Calculations on a neutral V_F center (site 1 of 6) in CaSb2F12 (#5) (cell size N_atoms = 45) with DFT (LDA) yield a total magnetization of the cell of 1 μB and a maximum atom-resolved spin moment of 0.529 μB. With optB88-vdW, we obtain for N substituting for O (site 1 of 3) in CaSeO4 (Cmce) (1 in 16) a total magnetization of the cell of 1 μB and a maximum atom-resolved spin moment of 0.741 μB. With DFT (r2SCAN), we obtain for a Fe_Bi center in bismuth oxyselenide (#139) (1/10 substitution) a total magnetization of the cell of 5 μB and a maximum atom-resolved spin moment of 3.847 μB. Calculations on a neutral V_Cr center in FrK2CrO4 (#121) (cell size N_atoms = 32) with DFT (r2SCAN) yield a total magnetization of the cell of 2 μB and a maximum atom-resolved spin moment of 0.393 μB. Calculations on a Co_Zn center (site 1 of 2) in monoclinic zinc diarsenide (1/8 substitution) with PBEsol+U yield a total magnetization of the cell of 2.999 μB and a maximum atom-resolved spin moment of 2.325 μB. With DFT (LDA), we obtain for vanadium at the niobium position in NbAu2 (#191) (1/9 substitution) (remark: doubtful) a total magnetization of the cell of 0.677 μB. With DFT (PBEsol), we obtain for Sn substituting for Al (site 6 of 6) in GaAl6P2As5 (R3m) (1 in 18) (remark: doubtful) a total magnetization of the cell of 0.351 μB and a maximum atom-resolved spin moment of 0.050 μB. Calculations on a Cd_In center in NaAg2InCl6 (#146) (doped with 25% cadmium) with r2SCAN+D3(BJ) (remark: doubtful) yield a total magnetization of the cell of 0.250 μB and a maximum atom-resolved spin moment of 0.035 μB.